Calculated properties

PtCoFe in I4mm, tetragonal, (100) slab, 4.0 Å film; DFT (PBEsol); net magnetic moment 1.77 μB per atom
rubidium manganese tribromide in P63/mmc, hexagonal; r2SCAN+rVV10 (remark: not the ground state); net magnetic moment 1.00 μB per atom
VCs2F4 in I4/mmm, tetragonal; HSE03 (remark: not the ground state); net magnetic moment 0.43 μB per atom
In3Cu2Ti3 in P-62m, hexagonal; optB86b-vdW; net magnetic moment 0.07 μB per atom
CuFeO in P4/nmm, tetragonal, sheet, 1 layer; DFT-LDA (remark: not the ground state); net magnetic moment 0.68 μB per atom
Ni2PdCo3 in P4/mmm, tetragonal, (101) slab, 7.3 Å film; vdW-DF2; net magnetic moment 1.18 μB per atom
ZnCoRhMn in F-43m, cubic; HSE06 hybrid DFT; net magnetic moment 1.47 μB per atom
AlNiRuMn in F-43m, cubic, (110) slab, 4.1 Å film; r2SCAN meta-GGA; net magnetic moment 1.06 μB per atom